When a complex of a scandium-for-hafnium substitution and an interstitial hydrogen atom in ordered Hf0.5Zr0.5O2 (space group #7) (polar orthorhombic phase, Hf and Zr in alternate (001) planes, charge -1, spin 1/2, about C1 symmetry, nucleus: Zr with 7 O at 2.04 to 2.29 Å, 3.55 Å from the atom with the most spin) is calculated with hybrid DFT (HSE06) (remark: this charge is never the stable one), the net spin on the atom (in its Voronoi cell) is 0.008 electrons, the net s spin on the atom (in its PAW sphere) is 0.003 electrons and the net d spin on the atom (in its PAW sphere) is 0.006 electrons.

When the bismuth–vacancy pair in diamond cubic silicon (charge 0, spin 1/2, about Cs symmetry, nucleus: Si with 3 Si at 2.34 to 2.35 Å and 1 Bi at 2.71 Å, 4.52 Å from the atom with the most spin, mean of 2 alike) is calculated with PBEsol on HSE06 geometries (remark: the ground state is unsure; may be spin-contaminated), the net spin on the atom (in its Voronoi cell) is 0.046 electrons.

We ran hybrid DFT (HSE06) on the carbon–vacancy pair in diamond-cubic germanium (at the measured lattice, charge -1, spin 1/2, about Cs symmetry, nucleus: Ge with 4 Ge at 2.45 to 2.46 Å, 5.81 Å from the atom with the most spin) (remark: sensitive to the k-mesh) and found that its net spin on the atom (in its Voronoi cell) is 0.013 electrons, its net s spin on the atom (in its PAW sphere) is 0.001 electrons and its net p spin on the atom (in its PAW sphere) is 0.007 electrons.

We ran hybrid DFT (HSE06) on Mg on Hf's site next to Ta on Hf's site in monoclinic HfO2 (space group P21/c) (charge -2, spin 1/2, about C1 symmetry, nucleus: Ta with 7 O at 1.98 to 2.25 Å, part of the defect and with the most spin) and found that its net spin on the atom (in its Voronoi cell) is 0.672 electrons, its net s spin on the atom (in its PAW sphere) is 0.084 electrons, its net p spin on the atom (in its PAW sphere) is 0.001 electrons, its net d spin on the atom (in its PAW sphere) is 0.666 electrons and its net f spin on the atom (in its PAW sphere) is 0.001 electrons.